According to r2SCAN molecular dynamics, the recoil ejection of HfF2 from the surface of m-HfO2(-111) surface, modified from bare by replacing O with 2 F (10.7 nm⁻²) (simulated at 0 K in a 1.31 nm² cell, one trajectory: HfF2 (4 Hf-F bonds to the surface, Hf 1.63 Å below the highest atom) kicked as a whole along the outward normal with 10.88 eV, the departing fragment being the kicked atoms plus any ligands held on them, less any that have broken away) (remark: may be off, as the trajectory didn't conserve energy well) has a peak retarding force on the leaving fragment of 4.79 eV/Å and a rise of the leaving fragment at the point of greatest force pulling it back of 1.39 Å.